r²SCAN+rVV10 run on amorphous Si2N2O with 1.7 NH2, 3.4 OH and 3.4 NH per nm², etch step (*NH)2(*O)Si(OH) + HF(g) → (*NH)(*O)SiF(OH) + *NH2 (HF breaking the Si-N back bond), at the Si that starts bonded to O at 1.62, O at 1.66, N at 1.70 and N at 1.73 Å, whose 1.73 Å bond breaks, 1.18 nm² cell (remark: its edge-sharing tetrahedra may be unusually reactive; one patch of a glass that a learned potential made; one site of one small amorphous model; the surface is metastable, as it has a lower form) finished: calculated gap of the thin slab with its surface states (with the products adsorbed) = 4.26 eV
r2SCAN meta-GGA run on interstitial H in amorphous In-Ga-Zn-O with an In:Ga:Zn atomic ratio of 2:3:1, charge +1, as a hydroxyl whose O is bonded to In at 2.18 Å, In at 2.35 Å, In at 2.36 Å, with the next O 2.1 Å from H (remark: a learned potential made the glass; this method's wavenumbers just missed their lab check) finished: harmonic O-H stretch wavenumber = 3586 cm-1, O-H bond length = 0.974 Å, Bader charge of H = 0.59 e
r²SCAN+rVV10 run on clean (2×1)-reconstructed Si0.75Ge0.25(001) under −1.0% epitaxial strain, matched to Si, reaction Si2H6(g) → Si2H5* + H* (dissociative adsorption; Si2H5 goes to the Ge atom and H to the Si atom) at the two atoms of one dimer (bare Si and bare Ge), 2.36 nm² cell (remark: one random arrangement of the alloy) finished: Si-Ge distance at the transition state (a bond that the reaction forms) = 2.84 Å, H-Si distance at the transition state (a bond that the reaction forms) = 1.58 Å, Si-H distance at the transition state (a bond that the reaction breaks) = 1.79 Å, lower bound on the transition state's imaginary frequency = 115 cm-1
r²SCAN+rVV10 run on a free-standing (001) film of 6 cation layers cut from monoclinic (P21/c) ZrO2, with 1 × (3 O replaced by 2 N) on each face per 27 Å² cell (remark: not checked against measurements) finished: change from the bulk in the spacing between cation layers 1 and 2 (counted from the surface, mean of both faces) = -6.8 %, change from the bulk in the spacing between cation layers 2 and 3 (counted from the surface, mean of both faces) = 0.3 %, change from the bulk in the spacing between cation layers 3 and 4 (counted from the surface, mean of both faces) = 1.1 %
optB88-vdW//rev-vdW-DF2 run on surface reaction CH2C(CH)CH2(ads) + O(ads) → CH2C(C)CH2(ads) + OH(ads) on Ru(0001) (remark: not checked against measurements) finished: reaction energy (each species adsorbed separately) = 0.41 eV
HSE06 hybrid DFT run on a stack of amorphous Al2O3 between W(110) electrodes, interface 2 (remark: one small model of the interface; this method failed its lab check) finished: electron barrier from the Fermi level to the oxide's CBM = 1.46 eV
GGA-PBEsol run on 6-atom rhodium nucleus on the surface of monolayer MoTe2, unreacted with the surface (remark: the same calculation in r2SCAN+rVV10 missed its lab check; rests on an intact structure that is metastable against reacting with the surface; the flat form isn't level) finished: energy of the heaped or upright form less the flat-lying form = -0.63 eV
DFT-LDA run on charge-compensated La/Y co-doped polar orthorhombic Hf0.5Zr0.5O2 (Pca2_1) with La on 3.12% and Y on 3.12% of cation sites and vacancies on 1.56% of O sites, stress-free, one quasi-random Hf15Zr15LaYO63 cell (remark: not checked against measurements) finished: mean optical permittivity = 5.28
RPBE on r²SCAN geometries run on Cu (space group Fm-3m), Y_Cu at the (111) intrinsic stacking fault (remark: not checked against measurements) finished: segregation energy (on the site nearest the fault plane, negative if bound) = -0.070 eV
transition-state theory on HSE06-D3(BJ)//r²SCAN+rVV10 run on amorphous MoO3 with 4.1 × 10¹⁴ OH/cm² (model of Mo native oxide), tris(acetylacetonato)ruthenium adsorbed, 1.46 nm² cell, gas at 10 Pa (remark: not checked against measurements; an electron probably moves on adsorption; one patch of a glass that a learned potential made; the adsorbed molecule is an ion) finished: log10 of the equilibrium fractional coverage by the intact molecule, ignoring reactions (250 °C) = 0.0
HSE06 hybrid DFT run on N-doped amorphous Ga-Zn-O (one N_O, Ga:Zn = 1:2), at an O site originally bonded to Zn at 1.95 Å, Zn at 1.97 Å, Zn at 2.00 Å, Zn at 2.02 Å (remark: a learned potential made the glass; not checked against measurements, and a related check on crystals missed; the RPA puts such levels lower in energy; one site in one model) finished: transition level below conduction band (+1/-1) = 1.01 eV
optB88-vdW//rev-vdW-DF2 run on H2O* ⟶ OH* + H* dissociation on the mixed Ru/Si-terminated (110) facet of RuSi (CsCl type) (remark: not checked against measurements) finished: reaction energy (each species adsorbed separately) = -0.34 eV
rev-vdW-DF2 run on SiH2(NEt2)2 adsorbed on bare C54-TiSi2(001), coverage 0.64 per nm², intact (remark: partly dissociated, with a bond stretched by over 18%; the thin slab distorts; the surface is metastable, as it has a lower form) finished: shortest bond from adsorbate N to surface Ti = 2.19 Å
HSE06 on r²SCAN+rVV10 geometries run on wurtzite AlN doped with 16.7% Gd on the cation sites, (0001) film at +3% biaxial strain, one quasi-random Al40Gd8N48 cell, uniform polarization reversal through the layered hexagonal structure (remark: not checked against measurements) finished: switching barrier = 255.7 meV per formula unit
LAK ΔSCF on r²SCAN geometries run on amorphous In-Ga-Zn-O (In:Ga:Zn = 1:1:2), metal atom (of those within 4 Å) whose 1s level changes most at an O vacancy (charge +2) (remark: not checked against measurements; a learned potential made the glass; without the cell's charged background, about 0.2 eV higher per unit of positive charge; most sites include a lasting rearrangement of the glass) finished: core-level In 3d binding-energy shift (relative to its element's mean in the defect-free film, mean over 6 sites where that is In) = 0.12 eV, core-level In 3d binding-energy shift (relative to its element's mean in the defect-free film, lowest of 6 sites where that is In) = -0.49 eV, core-level In 3d binding-energy shift (relative to its element's mean in the defect-free film, highest of 6 sites where that is In) = 0.43 eV
PBE0-D3(BJ)//ωB97X-D3(BJ) run on the gas-phase dissociative ionization e⁻ + SiOBr2 → SiOBr + Br⁺ + 2 e⁻ (remark: not checked against measurements) finished: thermochemical threshold energy at 0 K = 15.26 eV
HSE06 on r²SCAN geometries run on amorphous In-Ga-Zn-O (In:Ga:Zn = 2:1:1), O atom (bonded to 2 In, 1 Ga and 1 Zn; 3.28 Å from the defect) at interstitial H (charge -1; as a hydroxyl; nearest metals Zn at 2.5 Å, Zn at 2.6 Å, In at 2.6 Å, In at 2.8 Å and Ga at 2.8 Å) (remark: such values missed their lab check; a learned potential made the glass; metals trap two of the electrons, and in HSE06 such forms are almost never as stable as charge +1; includes a lasting rearrangement of the glass) finished: quadrupole coupling C_Q of ¹⁷O = -2.15 MHz
r²SCAN+rVV10 run on a 4-atom Ag cluster on monolayer MoS2, lowest heaped or upright form finished: shortest Ag-Ag distance within the cluster = 2.63 Å, shortest distance to a surface S atom = 2.50 Å, net Bader charge on the cluster = 0.49 e, net Hirshfeld spin moment on the cluster = 0.0 μB, adhesion energy against the free cluster frozen in this shape (positive if bound) = 2.12 eV
r²SCAN+rVV10 run on polar tetragonal (P4mm) PbTiO3(001) slab between the (001) faces of two short-circuited platinum electrodes, 17 cation planes thick, ending in PbO, fcc Pt strained to fit the film, abrupt single-domain model, with Ca in place of all the outermost cations at its top interface, polarized toward the top interface, at the interface that the polarization points toward (remark: not checked against measurements) finished: areal density of contacts from the film's Ca to the electrode's Pt = 6.6 per nm², shortest length of contacts from the film's Ca to the electrode's Pt = 2.77 Å, mean length of contacts from the film's Ca to the electrode's Pt = 2.77 Å
BEEF-vdW on rescaled rev-vdW-DF2 geometries run on one Sn-for-Si substitution 0.5 Å deep in tetragonal WSi2(112) with Si termination (remark: the same calculation in rev-vdW-DF2 missed its lab check on pure metals) finished: substitution energy (Sn taken from solid α-Sn, Si returned to solid Si) = 0.22 eV, segregation energy (from the like site 4.4 Å deep, negative if this site is favored) = -2.00 eV
ωB97M-V/C-PCM//B3LYP-D4 with no outer waters and a literature proton hydration energy run on formation of [Ti(CH3O3S)(OH)3(H2O)2] from [Ti(OH)4(H2O)2], CH3O3S⁻ and H⁺ in aqueous solution with release of H2O, ligand, in any protonation state: methanesulfonate (remark: not checked against measurements, and ωB97M-V/SMD's mean absolute error on binding constants is 8.1 log units) finished: log10 of the equilibrium constant at 25 °C = 6.9
RPBE run on gallium dangling bond back-bonded to three nitrogen atoms near the interface of SiO2 on polar GaN faces, 0.7 Å into the GaN from interface 1, the Ga face, (0001), of GaN against SiO2, total charge 0, reaction: Ga-H + HF → Ga-F + H2 (remark: one path at one site in one model; the H2 is bound to the site; an end point may not be fully relaxed; the path dips below its end; not checked against measurements) finished: reaction energy (final less initial state) = -0.50 eV
LC-ωPBE-D3(BJ)/SMD//B3LYP-D4 run on Si–N scission by OH⁻(aq) at Si(OH)2-NH in cyclo-Si(OH)2NH(SiH2NH)3 (Si3N4 cluster model), 3 further explicit waters, etchant at 1 mol/L, associative path (remark: this method missed its lab check; ωB97M-V's Si-N barriers are far below those from measured etch rates) finished: Gibbs energy barrier at 25 °C (largest rise from the reactants or any minimum reached first) = 66.2 kJ/mol, log10 of the Eyring rate per bond in s⁻¹ (25 °C, 1 mol/L of etchant) = 1.2
r2SCAN meta-GGA run on amorphous In-Zn oxide (In:Zn = 1:2), Zn atom (neighbours O at 1.86, 1.94, 1.98 and 2.23 Å; nearest metal Zn at 2.79 Å; 2.59 Å from the defect) at interstitial H (charge +1; as a hydroxyl; nearest metals Zn at 2.4 Å, Zn at 2.6 Å, Zn at 2.6 Å, In at 2.7 Å and Zn at 2.8 Å) (remark: such values missed their lab check; a learned potential made the glass; the sign means little, as η is near 1) finished: quadrupole coupling C_Q of ⁶⁷Zn = -33.0 MHz, field-gradient asymmetry η = 0.99
PBE0-D3(BJ)/SMD//B3LYP-D4 run on aqueous reaction of HF with the hydrogen-terminated Si10 cage that cleaves the Si(OH)2-Si bond at an edge site representing the (100) surface, 3 further explicit waters, etchant at 1 mol/L, associative path (remark: this method missed its lab check; the vibrations don't confirm a saddle) finished: Gibbs energy of the second transition state relative to the separated reactants (Si-Si breaks, 25 °C) = 61.3 kJ/mol
HSE06 hybrid DFT run on O vacancy near the interface of monoclinic HfO2(001) on amorphous SiO2, 0.2 Å into the monoclinic HfO2 from interface 1 (remark: one site in one model; shallow levels aren't counted; the defect moves or rebonds away from this site) finished: stable charge with the Fermi level at the VBM of monoclinic HfO2 = 2 e, stable charge with the Fermi level at the CBM of monoclinic HfO2 = -2 e
r2SCAN meta-GGA run on N occupying the oxygen site in amorphous 1:4:1 In-Ga-Zn oxide, at an O site originally bonded to Ga at 1.87 Å, Ga at 2.10 Å, In at 2.18 Å (remark: a learned potential made the glass; not checked against measurements, and a related check on crystals missed; one site in one model) finished: reaction energy of filling the O vacancy (negative if favourable) (from ½N2, charge 0 when empty and -1 when filled, Fermi level at the conduction band minimum) = 0.28 eV, reaction energy of filling the O vacancy (negative if favourable) (from ½N2, charge +2 when empty and -1 when filled, Fermi level at the conduction band minimum) = 1.12 eV
HSE06 hybrid DFT run on beta-Ga2O3 (space group C2/m), vacancy–N defect pair (V_O–N_O), charge 0, spin 1/2, on the O site with 3 Ga at a mean 1.91 Å and the O site with 4 Ga at a mean 2.01 Å, about Cs symmetry, nucleus: O with 3 Ga at 1.84 to 1.95 Å, 1.85 Å from the atom with the most spin, mean of 2 alike (remark: this charge is never the stable one) finished: isotropic ¹⁷O hyperfine coupling a = -51.5 MHz, axial ¹⁷O hyperfine coupling b (A∥ = a + 2b) = -10.2 MHz, quadrupole coupling eQVzz/h of ¹⁷O = 6.70 MHz, field-gradient asymmetry η = 0.15, net spin on the atom (in its Voronoi cell) = 0.063 electrons, net s spin on the atom (in its PAW sphere) = 0.006 electrons
r²SCAN with semicore states run on amorphous In2O3, O atom (bonded to 3 In at 2.03 to 2.11 Å), defect-free, quenched sample 3 (remark: such values missed their lab check; a learned potential made the glass) finished: quadrupole coupling C_Q of ¹⁷O = 5.54 MHz
scalar-relativistic MP2 run on pair of neutral N and Mn atoms in vacuum, lowest electronic state found, head-on collision, by centre-of-mass energy (remark: not checked against measurements) finished: distance of closest approach (at 30 eV) = 0.898 Å, distance of closest approach (at 100 eV) = 0.706 Å, distance of closest approach (at 300 eV) = 0.538 Å, distance of closest approach (at 1000 eV) = 0.3529 Å, distance of closest approach (at 3000 eV) = 0.2189 Å
r²SCAN+rVV10 run on Cr adatom on a free-standing 1H-MoSe2 monolayer containing a single top-layer Se vacancy, at the transition state for passing through finished: deformation energy of the sheet = 4.58 eV
HSE06 hybrid DFT run on Ge, Sb–N defect pair (Sb_Ge–N_Ge), at the measured lattice, charge 0, C3v symmetry, local vibrational mode: the only one, 2-fold degenerate finished: harmonic wavenumber (64-site cell, one k-point) = 603 cm-1